{"formula": "Zr₅S₉Cl₂", "sg": "No. 12", "xc": "r²SCAN+rVV10", "net magnetization [μB/atom]": 0.00}
{"formula": "magnesium chloride", "sg": "No. 225", "xc": "vdW-DF-cx", "net magnetization [μB/atom]": 0.00}
{"formula": "K₂IrInH₆", "sg": "No. 225", "xc": "r²SCANh", "net magnetization [μB/atom]": 0.00}
{"formula": "1201-type TlSr₂CoO₅", "xc": "r2SCAN", "remark": "the magnetic order is undecided", "net magnetization [μB/atom]": 0.33}
{"formula": "NaYbAu₂", "sg": "No. 63", "xc": "PBE", "net magnetization [μB/atom]": 0.00}
{"formula": "cesium silver antimony chloride double perovskite", "sg": "No. 225", "xc": "r²SCAN+rVV10", "net magnetization [μB/atom]": 0.00}
{"formula": "PrMgCo₄", "sg": "No. 216", "xc": "r2SCAN", "remark": "4f moments left out", "net magnetization [μB/atom]": 0.93}
{"formula": "FeSI", "sg": "I212121", "xc": "r²SCAN+rVV10", "net magnetization [μB/atom]": 0.00}
{"formula": "NaV2SiO6", "sg": "Cc", "xc": "r²SCAN+U", "net magnetization [μB/atom]": 0.30}
{"formula": "CsNa₅S₃", "sg": "No. 129", "xc": "r2SCAN", "net magnetization [μB/atom]": 0.00}
{"formula": "AgHgSbSeS₂", "sg": "No. 36", "xc": "r²SCAN+rVV10", "net magnetization [μB/atom]": 0.00}
{"formula": "RbErZnO₃", "sg": "No. 194", "xc": "r2SCAN", "remark": "4f moments left out", "net magnetization [μB/atom]": 0.00}